Computed values

Ga4C2SSe in I-4 was studied in DFT (r2SCAN), where its density equals 5.234 g/cm³.

Within DFT (r2SCAN), Mg4InGaAs2N8 in Pm is found to have a density of 4.597 g/cm³, a mean distance to the nearest neighbour of 1.892 Å, a lattice constant a of 5.261 Å, a lattice constant b of 6.467 Å, a lattice constant c of 5.772 Å and a β of the conventional cell of 90.02 °.

Ba2Mn2FeCoP4 in C222 was studied in DFT (r2SCAN) (remark: doubtful: the cells may be in different spin or electronic states, so their differences needn't come from the stated change), where its density equals 5.755 g/cm³, its mean distance to the nearest neighbour equals 2.424 Å and its mean distance from Fe to its 4 nearest neighbours equals 2.188 Å.

Within DFT (r2SCAN), Cd2MgSTe2 in P3m1 is found to have a density of 4.749 g/cm³, a mean distance to the nearest neighbour of 2.673 Å, a lattice constant a of 4.451 Å, a lattice constant c of 10.93 Å and a mean distance from the Mg site to its 4 nearest neighbours of 2.765 Å.

Within DFT (PBEsol), Sr2EuCaMg2 in I4/mmm (remark: not the ground state) is found to have a density of 3.095 g/cm³, a mean distance to the nearest neighbour of 3.562 Å, a lattice constant a of 5.776 Å, a lattice constant c of 26.75 Å and a mean distance from the Sr site to its first shell of neighbours of 3.818 Å.

Measurements on BaTa2O6 (hexagonal, P6/mmm) find a density of 7.65 g/cm³ (experimental density). Within DFT (r2SCAN), BaTa2O6 in C2/m is found to have a density of 7.008 g/cm³, a mean distance to the nearest neighbour of 1.968 Å, a lattice constant a of 9.927 Å, a lattice constant b of 3.901 Å, a lattice constant c of 7.872 Å and a β of the conventional cell of 112.3 °.

Within DFT (r2SCAN), B2AsBi in P-4m2 is found to have a density of 7.505 g/cm³, a mean distance to the nearest neighbour of 2.180 Å, a lattice constant a of 3.613 Å, a lattice constant c of 5.178 Å and a mean distance from the Bi site to its 4 nearest neighbours of 2.318 Å.

When PtTe2 (P-3m1) is measured, the density is 10.16 g/cm³ (moncheite) and a = 4.023, c = 5.22 Å (CdI2 type, single crystal). Within rVV10, 1T-PtTe2 is found to have a density of 9.377 g/cm³, a mean distance to the nearest neighbour of 2.759 Å, a lattice constant a of 4.123 Å, a lattice constant c of 5.415 Å and a mean distance from the Pt site to its 6 nearest neighbours of 2.759 Å.

Ir5Pt3 in P4/mmm was studied in DFT (r2SCAN), where its density equals 21.95 g/cm³, its mean distance to the nearest neighbour equals 2.700 Å, its lattice constant a equals 2.741 Å, its lattice constant c equals 15.57 Å and its mean distance from the Pt site to its 12 nearest neighbours equals 2.765 Å.

Within hybrid DFT (HSE06), Cd4HgZnTe6 in P3m1 is found to have a density of 5.975 g/cm³, a mean distance to the nearest neighbour of 2.796 Å, a lattice constant a of 4.584 Å, a lattice constant c of 22.62 Å and a mean distance from the Te site to its 4 nearest neighbours of 2.815 Å.

Within hybrid DFT (HSE06), SrBa2PbTeSe3 in Pm is found to have a density of 5.556 g/cm³, a mean distance to the nearest neighbour of 3.192 Å, a lattice constant a of 7.992 Å, a lattice constant b of 4.617 Å, a lattice constant c of 8.019 Å and a β of the conventional cell of 109.4 °.

Within DFT (r2SCAN), LaIn2HgSi in I4mm is found to have a density of 7.999 g/cm³, a mean distance to the nearest neighbour of 2.841 Å, a lattice constant a of 4.423 Å, a lattice constant c of 12.68 Å and a mean distance from the In site to its 4 nearest neighbours of 2.910 Å.

Measurements on unstrained CaF2 (fluorite, Fm-3m) find a density of 3.186 g/cm³ (X-ray density). CaF2 in Fm-3m (+3% isotropic strain within the (110) plane) was studied in DFT (r2SCAN), where its density equals 3.113 g/cm³, its mean distance to the nearest neighbour equals 2.352 Å, its shortest distance from Ca to its first shell of neighbours equals 2.352 Å, its longest distance from Ca to its first shell of neighbours equals 2.416 Å and its strain normal to the (110) plane equals -2.426 %.

Within DFT (PBEsol), ordered Mg0.25Zn0.75Te in P-43m is found to have a density of 5.189 g/cm³, a mean distance to the nearest neighbour of 2.655 Å, a lattice constant a of 6.161 Å and a mean distance from the Mg site to its 4 nearest neighbours of 2.752 Å.

BaCaHg2Al2 in P-3m1 was studied in DFT (r2SCAN), where its density equals 6.504 g/cm³, its mean distance to the nearest neighbour equals 2.987 Å, its lattice constant a equals 4.777 Å, its lattice constant c equals 8.173 Å and its mean distance from the Ca site to its 12 nearest neighbours equals 3.193 Å.

Ga3AlN3P in P3m1 was studied in DFT (r2SCAN), where its density equals 4.847 g/cm³, its mean distance to the nearest neighbour equals 1.975 Å, its lattice constant a equals 3.329 Å, its lattice constant c equals 11.04 Å and its mean distance from the Ga site to its first shell of neighbours equals 2.002 Å.

IrPtAl2 in Fm-3m was studied in DFT (r2SCAN), where its density equals 13.13 g/cm³, its mean distance to the nearest neighbour equals 2.627 Å, its lattice constant a equals 6.067 Å and its mean distance from the Pt site to its 8 nearest neighbours equals 2.627 Å.

Within DFT (PBEsol), Sr2TlTaO6 in C2/m is found to have a density of 7.812 g/cm³, a mean distance to the nearest neighbour of 2.109 Å, a lattice constant a of 10.01 Å, a lattice constant b of 5.804 Å, a lattice constant c of 5.861 Å and a β of the conventional cell of 124.9 °.

Ni3AgN in Pm-3m (+3% isotropic strain within the (001) plane) was studied in DFT (r2SCAN), where its density equals 8.776 g/cm³, its mean distance to the nearest neighbour equals 2.058 Å, its shortest distance from Ag to its first shell of neighbours equals 2.689 Å, its longest distance from Ag to its first shell of neighbours equals 2.762 Å and its strain normal to the (001) plane equals -2.527 %.

BaAg2InSn in I-4m2 was studied in DFT (r2SCAN), where its density equals 7.225 g/cm³, its mean distance to the nearest neighbour equals 2.993 Å and its mean distance from the Ag site to its 5 nearest neighbours equals 2.853 Å.

RhPtAs in F-43m was studied in DFT (PBEsol), where its density equals 12.99 g/cm³, its mean distance to the nearest neighbour equals 2.492 Å, its lattice constant a equals 5.756 Å and its mean distance from the Pt site to its 4 nearest neighbours equals 2.492 Å.

Within DFT (r2SCAN), Al4PSb3 in I-42m is found to have a density of 3.887 g/cm³, a mean distance to the nearest neighbour of 2.506 Å, a lattice constant a of 6.000 Å, a lattice constant c of 11.97 Å and a mean distance from the P site to its 4 nearest neighbours of 2.412 Å.

Within DFT (r2SCAN), BeZnS2 in Pmn21 is found to have a density of 3.411 g/cm³, a mean distance to the nearest neighbour of 2.156 Å, a lattice constant a of 3.614 Å, a lattice constant b of 7.279 Å, a lattice constant c of 5.126 Å and a shortest distance from Zn to another atom of 2.303 Å.

Measurements on Ta2O5 (phase not stated) at ambient pressure find a density of 8.02 g/cm³. Ta2O5 in C2/m (at 3 GPa) was studied in DFT (r2SCAN), where its density equals 7.941 g/cm³, its mean distance to the nearest neighbour equals 1.910 Å, its shortest distance from O to its first shell of neighbours equals 1.891 Å, its longest distance from O to its first shell of neighbours equals 2.060 Å and its change in volume equals -24.63 %.